Simulation summary

Cl6CsInLiRb (space group F-43m) was studied in LDA (remark: doubtful), where its directional harmonic mean hole mass ⟨1/mh*⟩⁻¹ equals 1.282 mₑ.
Within mBJ, Al2CdSe4 (space group C2) (remark: doubtful) is found to have a directional harmonic mean hole mass ⟨1/mh*⟩⁻¹ of 2.281 mₑ.
CO4Si (space group Cc) was studied in rev-vdW-DF2, where its directional harmonic mean hole mass ⟨1/mh*⟩⁻¹ equals 4.180 mₑ.
Within PBEsol, a sheet of Bi4Sb2Te3S6 (remark: doubtful) is found to have a directional harmonic mean hole mass ⟨1/mh*⟩⁻¹ of 0.928 mₑ.